{"compound": "β-plumbic oxide", "method": "PBE0-1/3", "remark": "doubtful", "calculated largest energy gap near the Fermi level [eV]": 1.535, "calculated electronic gap between occupied and empty levels [eV]": 1.535, "expt.": "optical gap = 1.7 eV (β)"}
{"compound": "Sn2Ag4Au3(001) surface", "space_group": "C2/m", "system": "film thickness 16.7 Å", "method": "HSE06 hybrid DFT", "calculated E_gap [eV]": 0.0}